Computed values

HF adsorbed on GaAs(100)-(2×2), ending in As dimers with one H each, coverage 0.78 per nm², intact by r²SCAN+rVV10 -> nearest nonbonded approach of adsorbate H to surface As 2.41 Å, largest Δr(F–H) upon adsorption 0.017 Å